4H-CSi, Ba dopant on a C site (Ba<sub>C</sub>), lattice site of multiplicity 2 and Wyckoff letter b, bonded to 4 Si, bond lengths averaging 1.88 Å | DD-RSH-CAM | distance from the Ba atom to its nearest neighbour, Si (charge -1): 2.76 Å | displacement of the Ba atom from the lattice site (charge -1): 0.07 Å | distance from the Ba atom to its nearest neighbour, Si (charge -2): 2.78 Å | displacement of the Ba atom from the lattice site (charge -2): 0.04 Å
zinc-blende GeSi (F-43m), Ba on Ge's site | DFT-HSE06 | distance from the Ba atom to its nearest neighbour, Si (charge 0): 2.85 Å | displacement of the Ba atom from the lattice site (charge 0): 1.30 Å | distance from the Ba atom to its nearest neighbour, Si (charge -1): 3.07 Å | displacement of the Ba atom from the lattice site (charge -1): 1.28 Å | distance from the Ba atom to its nearest neighbour, Si (charge -2): 3.07 Å | displacement of the Ba atom from the lattice site (charge -2): 1.26 Å